Simulation summary

YIr3Si2 in Imma
functional: r2SCAN meta-GGA
average interband ε₂ between 800 and 2500 nm: 21

Hf2NiAl3 in P63/mmc
functional: r2SCAN meta-GGA
average interband ε₂ between 800 and 2500 nm: 33

Zr7As2P2 in Imm2
functional: r2SCAN meta-GGA
average interband ε₂ between 800 and 2500 nm: 36

FeNiRh in I4mm
functional: r2SCAN meta-GGA
average interband ε₂ between 800 and 2500 nm: 37

Y4Rh2InGe4 in C2/m
functional: r2SCAN meta-GGA
average interband ε₂ between 800 and 2500 nm: 25

YPtSi3 in I4mm
functional: r2SCAN meta-GGA
average interband ε₂ between 800 and 2500 nm: 29

W2RuB2 in P4/mnc
functional: r2SCAN meta-GGA
average interband ε₂ between 800 and 2500 nm: 58

Hf4Ti3 in P63/m
functional: r2SCAN meta-GGA
average interband ε₂ between 800 and 2500 nm: 41

Y2NiIr3 in R-3m
functional: r2SCAN meta-GGA
average interband ε₂ between 800 and 2500 nm: 55

La2HfZrPt2 in Ibam
functional: r2SCAN meta-GGA
average interband ε₂ between 800 and 2500 nm: 18

CrCo5Al4 in P4/mmm
functional: r2SCAN meta-GGA
average interband ε₂ between 800 and 2500 nm: 30

LaMgIr2Ge2 in P-3m1
functional: r2SCAN meta-GGA
average interband ε₂ between 800 and 2500 nm: 19